Calculated properties

formula & symmetry & theory & electron density of states mass [m_e] & effective density of conduction states at 300 K [per cm³] & distance to the next conduction band [eV] & hole mass [m_e] & hole density of states mass [m_e] & effective density of valence states at 300 K [per cm³] \\
\hline
Na$_{3}$P$_{3}$O$_{6}$N$_{3}$H$_{3}$·H$_{2}$O & C2, #5 & DFT-r2SCAN & 0.53 & 9.6e+18 & 1.38 & 22 & 14 & 1.3e+21 \\
Br2 Er1 Ge1 Ho1 & P3m1, #156 & r2SCAN+rVV10 & 1.0 & 2.6e+19 & 2.53 & 1.0 & 2.3 & 8.9e+19 \\